Simulation summary

| formula | space group | case | functional | result |
|---|---|---|---|---|
| B$_4$MnMo$_3$ | No. 25 | - | r2SCAN meta-GGA | largest atomic moment 2.64 μB; magnetisation 0.40 T; size of the spin polarisation at Fermi level 5 %; lead of parallel spins over the best other order 9 meV per magnetic atom |
| Co$_{14}$Ni | No. 136 | phosphorus interstitial | r2SCAN meta-GGA | binding energy of one added P atom -0.61 eV; volume that one added P atom takes up 15.5 Å³; change of the cell's net moment with one P atom added -0.65 μB |
| Ge$_4$O$_9$Sr | No. 150 | - | r2SCAN meta-GGA | formation energy -2.08 eV per atom |
| Na2HgSiTe4 | C2 | no spin | r²SCAN+rVV10 | calculated least direct gap 1.80 eV |
| CsCu$_3$Lu$_2$Se$_5$ | No. 63 | - | r2SCAN meta-GGA | formation energy -1.26 eV per atom |
| Ge5Si11 | P1 | - | r2SCAN meta-GGA | calculated least direct gap 1.07 eV |
| InKTe$_2$ | No. 140 | - | r²SCANh | net magnetic moment 0.00 μB per atom |
| MgRhIn4 | I4/mcm | (110) surface | RPBE | adsorption energy of C by RPBE 3.56 eV |
| MoO$_4$Zr | No. 13 | - | r2SCAN meta-GGA | volume 12.0 Å³ per atom |
| Cr$_7$MoO$_{32}$Sr$_8$(011) | No. 1 | no spin | r2SCAN meta-GGA | surface energy 0.39 J/m² |
| As$_2$K$_2$MgMoO$_{10}$ | No. 1 | - | r2SCAN meta-GGA | density 3.48 g/cm³; energy above competing phases 0 meV/atom; cohesive energy 4.71 eV/atom |
| NaCuO | I4/mmm | - | r2SCAN meta-GGA | density 3.83 g/cm³; energy above competing phases -49 meV/atom; cohesive energy 3.71 eV/atom |
| Cl$_9$K$_2$Nb$_3$ | No. 12 | - | r²SCAN+rVV10 | net magnetic moment 0.00 μB per atom |
| D019 trititanium aluminide(0001) | - | - | r2SCAN meta-GGA | adsorption energy of H by r2SCAN -1.42 eV |
| CuSiZr$_4$(112) | No. 124 | - | r2SCAN meta-GGA | work function 3.53 eV |
| AgZn2AlS4 | I-42m | - | a fit to the RPA's screening (on r²SCAN's bands) | inverse range of the screening 1.27 Å⁻¹ |